Relaxed structures from a DFT study of N on O's site next to Zr on La's site in La2O3 (P-3m1); on the O site with 4 La at a mean 2.39 Å

They can include metastable forms, forms that only their symmetry keeps from distorting, and reference structures, such as a clean host or a free molecule. Many lattices were held, and may come from another functional. Learned potentials proposed many of the starting structures, and made any amorphous part.

A supercell with the defect (47 La, 1 N, 71 O and 1 Zr atoms, charge +3, net moment 1 μB), relaxed in HSE06:
120
Lattice="0 13.6321 0 11.8057 -6.816 0 0 -6.816 -12.254" pbc="T T T"
O 2.016 -3.469 -12.2
O 5.871 -3.395 -12.175
O 9.856 -3.363 -12.246
O 5.605 3.327 -12.203
O 1.991 3.419 -12.206
La 9.791 -7.945 -10.756
La 11.776 -4.524 -10.752
La 5.907 -7.981 -10.724
La 0.172 -4.608 -10.703
La 3.985 -4.517 -10.742
La 7.864 -4.418 -10.741
La 1.902 -1.169 -10.736
La 5.831 -1.144 -10.715
La 9.902 -1.123 -10.739
La 3.81 2.219 -10.671
La 7.884 2.21 -10.716
La 2.046 5.63 -10.711
O 11.727 -9.155 -10.173
O 5.975 -5.731 -10.17
O 9.775 -5.686 -10.17
O 9.898 1.207 -10.172
O 7.851 -9.16 -10.065
O 2.052 -5.727 -10.056
O 3.885 -2.245 -10.064
O 7.876 -2.181 -10.144
O 1.891 1.091 -10.066
O 5.872 1.155 -10.113
O 0.036 4.577 -10.091
O 3.975 4.506 -10.044
O 5.924 -7.966 -8.305
O 9.814 -7.949 -8.337
O 0.086 -4.568 -8.298
O 4.004 -4.525 -8.307
O 7.859 -4.478 -8.342
O 11.751 -4.52 -8.341
O 1.881 -1.158 -8.285
O 5.87 -1.132 -8.316
O 9.866 -1.097 -8.34
O 3.876 2.242 -8.265
O 7.88 2.176 -8.266
O 2.024 5.67 -8.243
La 11.738 -9.114 -7.655
La 5.931 -5.713 -7.698
La 9.82 -5.685 -7.709
La 7.877 -2.203 -7.684
La 9.911 1.156 -7.654
La 3.882 -2.241 -7.627
La 1.889 1.132 -7.613
La 5.849 1.126 -7.637
La 3.975 4.512 -7.611
La 7.881 4.47 -7.645
La 0.028 4.558 -7.644
La 2.061 7.952 -7.609
O 5.915 3.351 -6.156
O 9.86 3.406 -6.233
O 7.885 -6.711 -6.118
O 11.667 -6.715 -6.093
O 2.04 -3.417 -6.101
O 9.76 -3.371 -6.088
O 3.876 -0.009 -6.143
O 11.767 -0.025 -6.111
O 1.881 3.381 -6.109
O 4.074 6.891 -6.091
O 6.024 -3.351 -6.009
O 7.87 -0.211 -6.004
La 7.875 -4.52 -4.827
La 9.834 -7.874 -4.584
La 3.979 -4.549 -4.571
La 11.765 -4.536 -4.569
La 1.987 -1.139 -4.617
La 9.838 -1.114 -4.641
La 3.925 2.23 -4.61
La 7.847 2.276 -4.582
La 1.95 5.652 -4.602
La 5.901 5.722 -4.58
La 0.029 9.102 -4.625
La 6.003 -1.217 -4.534
O 9.834 1.197 -3.979
O 3.936 4.525 -3.993
O 7.88 4.553 -3.965
O 11.79 4.572 -3.992
O 1.984 7.929 -3.978
O 11.779 -2.262 -3.928
O 3.973 -2.239 -3.926
O 1.935 1.137 -3.947
O 5.907 1.078 -3.926
O 9.697 -5.589 -3.769
O 6.041 8.002 -3.791
O 7.961 -2.456 -3.591
O 1.966 -1.141 -2.191
O 9.803 -1.022 -2.241
O 3.95 2.237 -2.178
O 1.952 5.65 -2.176
O 5.87 5.63 -2.161
O 9.855 5.702 -2.161
O 0.026 9.118 -2.194
O 3.899 9.091 -2.182
O 6.087 -1.203 -2.071
O 0.008 2.296 -2.114
O 7.848 2.284 -2.115
La 3.903 -2.242 -1.556
Zr 8.064 -1.942 -1.552
La 11.745 -2.231 -1.548
La 1.967 1.132 -1.522
La 5.891 1.101 -1.521
La 9.876 1.21 -1.538
La 3.902 4.498 -1.536
La 7.877 4.579 -1.527
La 1.953 7.932 -1.539
La 0.007 11.377 -1.54
La 9.913 -5.704 -1.428
La 5.757 7.839 -1.424
N 6.753 -3.542 -0.669
O 9.453 -3.185 -0.498
O 7.985 -0.326 -0.226
O 7.879 6.978 -0.162
O 11.769 -6.756 -0.065
O 11.775 -0.01 -0.053
O 3.967 -0.085 -0.04
O 3.927 6.828 -0.037
